{"formula": "ordered LaW2Si0.5Ge1.5C", "sg": "I4mm", "xc": "PET-OMAD-S (machine-learned potential)", "isotropic aggregate V_S [km/s]": 2.848, "elastic Debye temperature θ_D [K]": 369.9}
{"formula": "Sc2TiZn6", "sg": "P6/mmm", "xc": "DFT-PBEsol", "single-crystal elastic constant C13 [GPa]": 53.50, "single-crystal elastic constant C33 [GPa]": 135.9, "single-crystal elastic constant C44 [GPa]": 59.00, "highest spin moment of any atom [μB]": 0.296, "Poisson's ratio ν_H in the Hill approximation": 0.223, "polycrystalline P-wave velocity [km/s]": 5.460}
{"formula": "ordered Cd0.5Zn0.5S", "sg": "P-4m2", "case": "+1.6% uniaxial strain along [001]", "xc": "GLLB-SC", "computed smallest valence-to-conduction band gap at the same k-point [eV]": 2.669}
{"formula": "TiCuGe", "sg": "P4/nmm", "xc": "DFT-PBEsol", "single-crystal elastic constant C33 [GPa]": 258.6, "single-crystal elastic constant C44 [GPa]": 69.59, "isotropically averaged Drude plasma energy [eV]": 4.206, "intraband plasma energy for polarisation parallel to the basal plane [eV]": 4.127, "bare c-axis plasma frequency ω_p,c [eV]": 4.361, "directionally averaged resistivity–mean free path product [10⁻¹⁶ Ω m²]": 12.95}
{"formula": "ordered Sn0.375Si0.125Ge0.5", "sg": "Cm", "case": "at 2 GPa", "xc": "GFN1-xTB (tight binding)", "V/N [Å^3/atom]": 26.0}
{"formula": "Cd4Bi", "sg": "P-3m1", "xc": "DFT-PBEsol", "lowest q = 0 optical phonon frequency ν_opt (minus sign if imaginary) [1/cm]": 17.30}
{"formula": "CuAl7", "sg": "P4/mmm", "xc": "DFT (r2SCAN)", "phonon contribution to the basal-plane electrical resistivity at 300 K [uOhm cm]": 3.952, "phonon-limited resistivity along the c axis at 300 K [uOhm cm]": 4.860, "EPC constant λ": 0.426, "average distance an electron travels between collisions at 300 K [nm]": 15.73}
{"formula": "Ti6PtSn", "sg": "Pm-3", "xc": "WC", "computed energy band gap [eV]": 0.00}